Te-I, substitutional I, in the growth that favours it most by r2SCAN+rVV10 with HSE06 band edges (remark: further charges may be stable) → defect formation energy ΔH<sub>D</sub>,q (q = +1, E<sub>F</sub> = E<sub>V</sub>) 1.11 eV, defect formation energy ΔH<sub>D</sub>,q (q = 0, E<sub>F</sub> = E<sub>V</sub>) 1.72 eV, defect formation energy ΔH<sub>D</sub>,q (q = -1, E<sub>F</sub> = E<sub>V</sub>) 2.61 eV
GaAg<sub>2</sub>YS<sub>4</sub> (space group P1), Nd atom occupying an Y lattice site, site 1a at 0.86 0.08 0.44, in the growth that favours it most by r2SCAN with HSE06 band edges → defect formation energy ΔH<sub>D</sub>,q (q = +2, E<sub>F</sub> = E<sub>V</sub>) 0.86 eV, defect formation energy ΔH<sub>D</sub>,q (q = +1, E<sub>F</sub> = E<sub>V</sub>) -0.02 eV, defect formation energy ΔH<sub>D</sub>,q (q = 0, E<sub>F</sub> = E<sub>V</sub>) 0.10 eV
TiSn3O8 (space group Immm), Dy on Sn's site, site 2b at 0 0.5 0.5, in the growth that favours it most by r2SCAN with HSE06 band edges (remark: further charges may be stable) → defect formation energy ΔH<sub>D</sub>,q (q = +1, E<sub>F</sub> = E<sub>V</sub>) 2.77 eV, defect formation energy ΔH<sub>D</sub>,q (q = 0, E<sub>F</sub> = E<sub>V</sub>) 2.54 eV, defect formation energy ΔH<sub>D</sub>,q (q = -1, E<sub>F</sub> = E<sub>V</sub>) 3.09 eV
AlGaN<sub>2</sub> (space group Pmc2<sub>1</sub>), Ga antisite on the Al site, in the growth that favours it most by r2SCAN with HSE06 band edges → defect formation energy ΔH<sub>D</sub>,q (q = 0, E<sub>F</sub> = E<sub>V</sub>) 0.09 eV
2H-WTe<sub>2</sub> (space group P6<sub>3</sub>/mmc), F atom occupying a Te lattice site, in the growth that favours it most by r2SCAN+rVV10 with HSE06 band edges → defect formation energy ΔH<sub>D</sub>,q (q = +1, E<sub>F</sub> = E<sub>V</sub>) 1.74 eV, defect formation energy ΔH<sub>D</sub>,q (q = 0, E<sub>F</sub> = E<sub>V</sub>) 2.45 eV, defect formation energy ΔH<sub>D</sub>,q (q = -1, E<sub>F</sub> = E<sub>V</sub>) 3.48 eV, defect formation energy ΔH<sub>D</sub>,q (q = -2, E<sub>F</sub> = E<sub>V</sub>) 5.11 eV, defect formation energy ΔH<sub>D</sub>,q (q = -3, E<sub>F</sub> = E<sub>V</sub>) 6.61 eV
BS<sub>2</sub> (space group P2<sub>1</sub>/c), F atom occupying a S lattice site, site 4e at 0.39 0.74 0.78, in the growth that favours it most by r2SCAN+rVV10 with HSE06 band edges → defect formation energy ΔH<sub>D</sub>,q (q = 0, E<sub>F</sub> = E<sub>V</sub>) 1.47 eV, defect formation energy ΔH<sub>D</sub>,q (q = -1, E<sub>F</sub> = E<sub>V</sub>) 3.26 eV
K5AuP2 (space group P63/mmc), Sr on K's site, site 4f at 1/3 2/3 0.05, in the growth that favours it most by r2SCAN+rVV10 with HSE06 band edges → defect formation energy ΔH<sub>D</sub>,q (q = +1, E<sub>F</sub> = E<sub>V</sub>) -0.40 eV, defect formation energy ΔH<sub>D</sub>,q (q = 0, E<sub>F</sub> = E<sub>V</sub>) 0.78 eV
NbSeCl<sub>3</sub> (space group P2/c), F atom occupying a Cl lattice site, site 4g at 0.16 0.18 0.54, in the growth that favours it most by r2SCAN+rVV10 with HSE06 band edges → defect formation energy ΔH<sub>D</sub>,q (q = 0, E<sub>F</sub> = E<sub>V</sub>) 0.40 eV
Cu2CdGeTe3S (space group Cm), In on Cd's site, in the growth that favours it most by r2SCAN+rVV10 with HSE06 band edges → defect formation energy ΔH<sub>D</sub>,q (q = +1, E<sub>F</sub> = E<sub>V</sub>) -0.07 eV, defect formation energy ΔH<sub>D</sub>,q (q = 0, E<sub>F</sub> = E<sub>V</sub>) 0.67 eV, defect formation energy ΔH<sub>D</sub>,q (q = -1, E<sub>F</sub> = E<sub>V</sub>) 2.04 eV
Ga<sub>2</sub>Si<sub>2</sub>O<sub>7</sub> (space group P2<sub>1</sub>/c), Al atom occupying a Si lattice site, in the growth that favours it most by r2SCAN with HSE06 band edges → defect formation energy ΔH<sub>D</sub>,q (q = 0, E<sub>F</sub> = E<sub>V</sub>) 2.21 eV, defect formation energy ΔH<sub>D</sub>,q (q = -1, E<sub>F</sub> = E<sub>V</sub>) 3.83 eV
BaCaO₂ (space group Pnma), F_O defect, Wyckoff 4c, x = 0.16, y = 0.25, z = 0.75, in the chemical potential limit that most favors the defect by r2SCAN with HSE06 band edges (remark: further charges may be stable) → defect formation energy ΔH<sub>D</sub>,q (q = +1, E<sub>F</sub> = E<sub>V</sub>) -3.02 eV
TaMg<sub>2</sub>N<sub>3</sub> (space group C2/m), Cr atom occupying a Mg lattice site, site 2d at 0 0.5 0.5, in the growth that favours it most by r2SCAN with HSE06 band edges (remark: further charges may be stable) → defect formation energy ΔH<sub>D</sub>,q (q = +4, E<sub>F</sub> = E<sub>V</sub>) -2.93 eV, defect formation energy ΔH<sub>D</sub>,q (q = +3, E<sub>F</sub> = E<sub>V</sub>) -2.71 eV, defect formation energy ΔH<sub>D</sub>,q (q = +2, E<sub>F</sub> = E<sub>V</sub>) -2.34 eV, defect formation energy ΔH<sub>D</sub>,q (q = +1, E<sub>F</sub> = E<sub>V</sub>) -1.87 eV
Sr<sub>3</sub>P<sub>14</sub> (space group P2<sub>1</sub>/c), C atom occupying a P lattice site, site 4e at 0.25 0.0 0.68, in the growth that favours it most by r2SCAN with HSE06 band edges → defect formation energy ΔH<sub>D</sub>,q (q = +1, E<sub>F</sub> = E<sub>V</sub>) 1.88 eV, defect formation energy ΔH<sub>D</sub>,q (q = 0, E<sub>F</sub> = E<sub>V</sub>) 2.55 eV, defect formation energy ΔH<sub>D</sub>,q (q = -1, E<sub>F</sub> = E<sub>V</sub>) 3.37 eV
CsK<sub>2</sub>HoP<sub>2</sub>O<sub>8</sub> (space group P-3m1), K antisite on the Cs site, in the growth that favours it most by r2SCAN with HSE06 band edges → defect formation energy ΔH<sub>D</sub>,q (q = 0, E<sub>F</sub> = E<sub>V</sub>) 0.35 eV, defect formation energy ΔH<sub>D</sub>,q (q = -1, E<sub>F</sub> = E<sub>V</sub>) 7.73 eV
AlGaCu<sub>2</sub>Te<sub>4</sub> (space group I-4), Mg atom occupying an Al lattice site, in the growth that favours it most by r2SCAN+rVV10 with HSE06 band edges → defect formation energy ΔH<sub>D</sub>,q (q = 0, E<sub>F</sub> = E<sub>V</sub>) 0.74 eV, defect formation energy ΔH<sub>D</sub>,q (q = -1, E<sub>F</sub> = E<sub>V</sub>) 0.78 eV
SnAg<sub>2</sub>Te<sub>2</sub>S (space group Cmc2<sub>1</sub>), N atom occupying a Te lattice site, in the growth that favours it most by r2SCAN+rVV10 with HSE06 band edges → defect formation energy ΔH<sub>D</sub>,q (q = +1, E<sub>F</sub> = E<sub>V</sub>) 4.27 eV, defect formation energy ΔH<sub>D</sub>,q (q = 0, E<sub>F</sub> = E<sub>V</sub>) 3.70 eV, defect formation energy ΔH<sub>D</sub>,q (q = -1, E<sub>F</sub> = E<sub>V</sub>) 3.98 eV
Hf2ZrPt4Sb4 (space group I-42m), Ge on Sb's site, site 4e at 0 0 0.27, in the growth that favours it most by r2SCAN with HSE06 band edges → defect formation energy ΔH<sub>D</sub>,q (q = 0, E<sub>F</sub> = E<sub>V</sub>) 1.13 eV, defect formation energy ΔH<sub>D</sub>,q (q = -1, E<sub>F</sub> = E<sub>V</sub>) 1.15 eV
FeSi-type RuSi (space group P213), Ge on Si's site, in the growth that favours it most by r2SCAN with HSE06 band edges → defect formation energy ΔH<sub>D</sub>,q (q = 0, E<sub>F</sub> = E<sub>V</sub>) 0.12 eV
In<sub>2</sub>ZnSe<sub>2</sub>S<sub>2</sub> (space group P1), Sn atom occupying an In lattice site, site 1a at 0.5 0.49 0.0, in the growth that favours it most by r2SCAN+rVV10 with HSE06 band edges (remark: further charges may be stable) → defect formation energy ΔH<sub>D</sub>,q (q = +1, E<sub>F</sub> = E<sub>V</sub>) -0.75 eV, defect formation energy ΔH<sub>D</sub>,q (q = -1, E<sub>F</sub> = E<sub>V</sub>) 3.08 eV
Mg2HgS3 (space group Fdd2), Li on Hg's site, in the growth that favours it most by r2SCAN with HSE06 band edges → defect formation energy ΔH<sub>D</sub>,q (q = +1, E<sub>F</sub> = E<sub>V</sub>) 0.47 eV, defect formation energy ΔH<sub>D</sub>,q (q = 0, E<sub>F</sub> = E<sub>V</sub>) 1.07 eV, defect formation energy ΔH<sub>D</sub>,q (q = -1, E<sub>F</sub> = E<sub>V</sub>) 1.73 eV
olivine-type Mg<sub>2</sub>SiSe<sub>4</sub>, N atom occupying a Se lattice site, site 4c at 0.07 0.25 0.74, in the growth that favours it most by r2SCAN with HSE06 band edges (remark: further charges may be stable) → defect formation energy ΔH<sub>D</sub>,q (q = +1, E<sub>F</sub> = E<sub>V</sub>) 3.13 eV, defect formation energy ΔH<sub>D</sub>,q (q = 0, E<sub>F</sub> = E<sub>V</sub>) 2.78 eV, defect formation energy ΔH<sub>D</sub>,q (q = -1, E<sub>F</sub> = E<sub>V</sub>) 3.38 eV
AlCuBr<sub>4</sub> (space group P-42c), O atom occupying a Br lattice site, in equilibrium with the phases into which the crystal would decompose by r2SCAN+rVV10 with HSE06 band edges → defect formation energy ΔH<sub>D</sub>,q (q = +1, E<sub>F</sub> = E<sub>V</sub>) 2.36 eV, defect formation energy ΔH<sub>D</sub>,q (q = 0, E<sub>F</sub> = E<sub>V</sub>) 2.74 eV, defect formation energy ΔH<sub>D</sub>,q (q = -1, E<sub>F</sub> = E<sub>V</sub>) 4.37 eV
β-WLa<sub>2</sub>O<sub>6</sub> (space group P2<sub>1</sub>2<sub>1</sub>2<sub>1</sub>), interstitial La, in the growth that favours it most by r2SCAN with HSE06 band edges → defect formation energy ΔH<sub>D</sub>,q (q = +3, E<sub>F</sub> = E<sub>V</sub>) -7.22 eV, defect formation energy ΔH<sub>D</sub>,q (q = +2, E<sub>F</sub> = E<sub>V</sub>) -3.73 eV, defect formation energy ΔH<sub>D</sub>,q (q = +1, E<sub>F</sub> = E<sub>V</sub>) 0.25 eV, defect formation energy ΔH<sub>D</sub>,q (q = 0, E<sub>F</sub> = E<sub>V</sub>) 4.32 eV
cooperite (PtS), As atom occupying a S lattice site, in the growth that favours it most by r2SCAN with HSE06 band edges → defect formation energy ΔH<sub>D</sub>,q (q = 0, E<sub>F</sub> = E<sub>V</sub>) 1.69 eV, defect formation energy ΔH<sub>D</sub>,q (q = -1, E<sub>F</sub> = E<sub>V</sub>) 1.76 eV
alpha-YSF (space group P4/nmm), Mg atom occupying an Y lattice site, in the growth that favours it most by r2SCAN with HSE06 band edges (remark: further charges may be stable) → defect formation energy ΔH<sub>D</sub>,q (q = 0, E<sub>F</sub> = E<sub>V</sub>) 1.98 eV, defect formation energy ΔH<sub>D</sub>,q (q = -1, E<sub>F</sub> = E<sub>V</sub>) 2.51 eV
KNaSmTaO5 (space group P4/nmm), Er on Na's site, in the growth that favours it most by r2SCAN with HSE06 band edges (remark: further charges may be stable) → defect formation energy ΔH<sub>D</sub>,q (q = +2, E<sub>F</sub> = E<sub>V</sub>) -6.61 eV, defect formation energy ΔH<sub>D</sub>,q (q = +1, E<sub>F</sub> = E<sub>V</sub>) -2.47 eV, defect formation energy ΔH<sub>D</sub>,q (q = 0, E<sub>F</sub> = E<sub>V</sub>) 2.00 eV
Tl<sub>2</sub>PbSe<sub>2</sub>O<sub>8</sub> (space group R-3m), O vacancy, site 6c at 0 0 0.32, in equilibrium with the phases into which the crystal would decompose by r2SCAN+rVV10 with HSE06 band edges (remark: further charges may be stable; The perfect crystal gains by a distortion that a defect or a carrier set off in another calculation, so it is probably unstable at 0 K, and these numbers are for the undistorted form) → defect formation energy ΔH<sub>D</sub>,q (q = +2, E<sub>F</sub> = E<sub>V</sub>) -1.91 eV, defect formation energy ΔH<sub>D</sub>,q (q = +1, E<sub>F</sub> = E<sub>V</sub>) -0.33 eV, defect formation energy ΔH<sub>D</sub>,q (q = 0, E<sub>F</sub> = E<sub>V</sub>) -0.05 eV
HoLi<sub>3</sub>Sb<sub>2</sub> (space group P-3m1), Mg atom occupying a Ho lattice site, in the growth that favours it most by r2SCAN with HSE06 band edges → defect formation energy ΔH<sub>D</sub>,q (q = 0, E<sub>F</sub> = E<sub>V</sub>) 0.46 eV, defect formation energy ΔH<sub>D</sub>,q (q = -1, E<sub>F</sub> = E<sub>V</sub>) 0.46 eV
Ga2GeO5 (space group Cmcm), interstitial O, in the growth that favours it most by r2SCAN with HSE06 band edges → defect formation energy ΔH<sub>D</sub>,q (q = +3, E<sub>F</sub> = E<sub>V</sub>) -0.18 eV, defect formation energy ΔH<sub>D</sub>,q (q = +2, E<sub>F</sub> = E<sub>V</sub>) 0.61 eV, defect formation energy ΔH<sub>D</sub>,q (q = +1, E<sub>F</sub> = E<sub>V</sub>) 1.88 eV, defect formation energy ΔH<sub>D</sub>,q (q = 0, E<sub>F</sub> = E<sub>V</sub>) 3.69 eV, defect formation energy ΔH<sub>D</sub>,q (q = -1, E<sub>F</sub> = E<sub>V</sub>) 6.37 eV, defect formation energy ΔH<sub>D</sub>,q (q = -2, E<sub>F</sub> = E<sub>V</sub>) 8.47 eV
Cd<sub>2</sub>HgSe<sub>3</sub> (space group Cc), Se antisite on the Cd site, site 4a at 0.5 0.08 0.5, in the growth that favours it most by r2SCAN+rVV10 with HSE06 band edges (remark: further charges may be stable) → defect formation energy ΔH<sub>D</sub>,q (q = +2, E<sub>F</sub> = E<sub>V</sub>) 0.92 eV, defect formation energy ΔH<sub>D</sub>,q (q = +1, E<sub>F</sub> = E<sub>V</sub>) 1.08 eV, defect formation energy ΔH<sub>D</sub>,q (q = 0, E<sub>F</sub> = E<sub>V</sub>) 1.51 eV
alpha-Al<sub>2</sub>ZnS<sub>4</sub>, F atom occupying a S lattice site, in the growth that favours it most by r2SCAN with HSE06 band edges (remark: further charges may be stable) → defect formation energy ΔH<sub>D</sub>,q (q = +1, E<sub>F</sub> = E<sub>V</sub>) -0.81 eV, defect formation energy ΔH<sub>D</sub>,q (q = 0, E<sub>F</sub> = E<sub>V</sub>) 2.46 eV, defect formation energy ΔH<sub>D</sub>,q (q = -1, E<sub>F</sub> = E<sub>V</sub>) 5.68 eV
Al<sub>2</sub>MgSe<sub>4</sub> (space group R-3m), Se antisite on the Al site, in the growth that favours it most by r2SCAN+rVV10 with HSE06 band edges (remark: further charges may be stable) → defect formation energy ΔH<sub>D</sub>,q (q = +1, E<sub>F</sub> = E<sub>V</sub>) 1.26 eV, defect formation energy ΔH<sub>D</sub>,q (q = 0, E<sub>F</sub> = E<sub>V</sub>) 1.26 eV, defect formation energy ΔH<sub>D</sub>,q (q = -1, E<sub>F</sub> = E<sub>V</sub>) 2.01 eV, defect formation energy ΔH<sub>D</sub>,q (q = -2, E<sub>F</sub> = E<sub>V</sub>) 3.76 eV, defect formation energy ΔH<sub>D</sub>,q (q = -3, E<sub>F</sub> = E<sub>V</sub>) 5.44 eV